* orthorhombic NiCo2 (#62): r2SCAN site magnetic moment (max.) 2.01 μB, magnetization 1.60 T, magnitude of the spin polarization at the Fermi level 68 %, energy of the lowest non-ferromagnetic order relative to the ferromagnetic state 161 meV per magnetic atom
* orthorhombic ZnBaOTe (#63): r2SCAN enthalpy of formation -1.79 eV/atom
* NdSb (Fm-3m): r2SCAN+rVV10 elastic shear modulus 37 GPa, E 93 GPa
* orthorhombic Ag3Ca2 (#64): r2SCAN enthalpy of formation -0.26 eV/atom
* monoclinic GaHg17Mg18S36 (#5): r2SCANh mean atomic volume 24.1 Å3/atom
* monoclinic lithium cobalt phosphate (LiCoPO4) (#9): r2SCAN+U K0 65 GPa
* PdAg2Sn4 (C2/m): r2SCAN+rVV10 K0 74 GPa
* orthorhombic IrHfGe (#62): r2SCAN magnetization M 0.00 μB/atom
* Ba8Sr7CdTi16O48 (I4mm), (110) surface: r2SCAN surface energy γ 1.12 J m⁻²
* Sc3PN (Pnma), (100) surface: r2SCAN surface energy γ 1.56 J m⁻²
* orthorhombic SnNiLa (#62): r2SCAN+rVV10 volumetric mass density 7.95 g/cc, energy above the lowest-energy combination of other phases -4 meV atom⁻¹, cohesive energy (E_coh) 4.87 eV/atom, DOS at the Fermi level 0.65 per eV per atom
* La2ZnO4 (Pnma): r2SCAN enthalpy of formation -3.07 eV/atom